DFT results

Mg$_3$Ga$_3$Sn in P6$_3$/m, #176 was studied in r2SCAN meta-GGA, where its real permittivity ε′ at 633 nm equals -39 and its ε$_2$ at 633 nm equals 32.

Within r2SCAN+rVV10, cobalt diperchlorate (Co(ClO$_4$)$_2$) in R-3, #148 is found to have a magnitude of the Cl quadrupole coupling constant of 6.24 MHz and a max. NQR freq. (Cl) of 3.12 MHz.

Ir$_2$NbGa in I4/mmm, #139 was studied in r2SCAN meta-GGA, where its N_5d(E$_F$) of Ir in states/(eV·Ir atom) equals 0.19, its N_4d(E$_F$) of Nb in states/(eV·Nb atom) equals 0.41, its N_4s(E$_F$) of Ga in states/(eV·Ga atom) equals 0.005 and its N_4p(E$_F$) of Ga in states/(eV·Ga atom) equals 0.089.

Sr$_2$Cu$_4$InSn$_3$ in P-4m2, #115 was studied in r2SCAN meta-GGA, where its N_4d(E$_F$) of Sr in states/(eV·Sr atom) equals 0.43, its N_3d(E$_F$) of Cu in states/(eV·Cu atom) equals 0.12, its N_5s(E$_F$) of In in states/(eV·In atom) equals 0.091, its N_5p(E$_F$) of In in states/(eV·In atom) equals 0.43, its N_5s(E$_F$) of Sn in states/(eV·Sn atom) equals 0.049 and its N_5p(E$_F$) of Sn in states/(eV·Sn atom) equals 0.54.

Within r2SCAN+rVV10, CsRbAuI in R3m is found to have an electron band mass of 0.45 m0.

Within r2SCAN meta-GGA, ordered TiMnIrGa$_{0.5}$Al$_{0.5}$ in C222, #21 is found to have a mean Bader effective charge Q$_B$ of Ti of 1.38 e, a mean Bader effective charge Q$_B$ of Mn of 0.27 e, a mean Bader effective charge Q$_B$ of Ir of -2.52 e, a mean Bader effective charge Q$_B$ of Ga of 0.06 e and a mean Bader effective charge Q$_B$ of Al of 1.69 e.

Within r2SCAN meta-GGA, Nb6RhPt5 in Immm is found to have a per-atom electron population of the occupied Nb(4d) states of 4.2, a centre of gravity of the occupied Nb 4d states with respect to the Fermi energy of -2.54 eV, a per-atom electron population of the occupied Rh(4d) states of 8.2, a centre of gravity of the occupied Rh 4d states with respect to the Fermi energy of -3.03 eV, a per-atom electron population of the occupied Pt(5d) states of 8.8 and a centre of gravity of the occupied Pt 5d states with respect to the Fermi energy of -4.20 eV.

Within r2SCAN meta-GGA, Zr$_3$Co$_2$RhGa$_3$ in P-62m, #189 is found to have an Im ε$_{inter}$ at ħω = 3 eV of 20 and an Im ε$_{inter}$ at ħω = 5 eV of 11.

Within r2SCAN meta-GGA, AgScZrS$_4$ in Imma, #74 is found to have a density of states effective mass for electrons of 0.43 m0, a N$_c$ at 300 K of 7.2e+18 cm⁻³, an energy of the next conduction band above the lowest one of 0.10 eV, a hole eff. mass of 0.64 m0, a hole DOS effective mass of 0.84 m0 and an effective density of states for holes at T = 300 K of 1.9e+19 cm⁻³.

Within r2SCAN+U, Mn$_2$Fe$_3$Sb(PO$_4$)$_6$ in R3, #146 is found to have a magnetization of 0.13 T.

Hf$_3$Rh$_4$Al$_8$ in Fm-3m, #225 was studied in r2SCAN meta-GGA, where its bulk modulus B equals 165 GPa.

LaRuIrB$_2$ in I-4m2, #119 was studied in r2SCAN meta-GGA, where its average imaginary part of the interband relative permittivity (800–2500 nm) equals 18.

SrUMoO$_6$ in C2/c, #15 was studied in HSE06 hybrid DFT, where its computed band gap equals 1.81 eV.

TiW in Pbcm, #57 was studied in r2SCAN meta-GGA, where its ΔE$_f$ equals 0.02 eV per atom.

Within r2SCAN+rVV10, Ba$_6$BiSb$_2$At$_3$ in C2/m, #12 is found to have a distance between the nearest barium and antimony atoms of 3.43 Å, a distance between the nearest barium and bismuth atoms of 3.46 Å and a distance between the nearest barium and astatine atoms of 3.77 Å.

CaPaAsO2 in I4mm was studied in r2SCAN meta-GGA, where its electron band mass equals 0.54 m0.

La$_6$PtAg in I4/mmm, #139 was studied in r2SCAN meta-GGA, where its per-atom electron population of the occupied La(5d) states equals 2.2, its centre of gravity of the occupied La 5d states with respect to the Fermi energy equals -1.24 eV, its per-atom electron population of the occupied La(4f) states equals 0.1, its centre of gravity of the occupied La 4f states with respect to the Fermi energy equals -1.09 eV, its per-atom electron population of the occupied Pt(5d) states equals 8.9 and its centre of gravity of the occupied Pt 5d states with respect to the Fermi energy equals -3.20 eV.

The 119Sn Mössbauer spectrum of Sr3Mg4Sn4 in Immm was studied in r2SCAN meta-GGA, where its ⟨δ⟩ relative to CaSnO$_3$ or SnO$_2$ equals 1.81 mm/s.

Within r2SCAN meta-GGA, Zr$_2$WAl$_3$ in R-3m, #166 is found to have an intensity reflection coefficient at 450 nm of 49 %, an intensity reflection coefficient at 550 nm of 48 %, an intensity reflection coefficient at 633 nm of 53 % and an intensity reflection coefficient at 650 nm of 53 %.

Within r2SCAN+rVV10 shifted to the HSE06 gap, YIn3Se4 in R-3m is found to have a computed optical absorption onset relative to E$_g$ of 0.72 eV, an optical absorption edge at 10 μm⁻¹ (direct transitions only) of 1.72 eV, a direct absorption coefficient at 589 nm of 15 per μm and an ideal solar cell efficiency for a 0.5 μm thick absorber with direct absorption only of 5.6 %.

Zr2CoP in Amm2 was studied in r2SCAN meta-GGA, where its average Bader volume of Zr equals 14.7 Å³, its average Bader volume of Co equals 17.4 Å³ and its average Bader volume of P equals 20.5 Å³.

Within r2SCAN meta-GGA, ordered LaPd$_2$In$_{0.5}$Ga$_{0.5}$ in P-3m1, #164 is found to have an intensity reflection coefficient at 450 nm of 37 %, an intensity reflection coefficient at 550 nm of 35 %, an intensity reflection coefficient at 633 nm of 52 % and an intensity reflection coefficient at 650 nm of 56 %.

Within r2SCAN meta-GGA, La$_3$EuHf$_4$O$_{14}$ in R-3m, #166 is found to have an effective mass of conduction electrons within the a–b plane of 11 m0.

Within r2SCAN meta-GGA, Cs$_2$NaBrF$_6$ in I4/mmm, #139 is found to have an effective mass of conduction electrons within the a–b plane of 2.5 m0 and a conduction-band effective mass along c of 24 m0.